Simulation summary

Compound & Method & Remark & ΔE_diss(0 K) [eV] \\
\hline
the gas-phase dissociation SiH(vinyl) → Si(vinyl) + H & ωB97M-V//ωB97X-D3(BJ) & not checked against measurements & 3.24 \\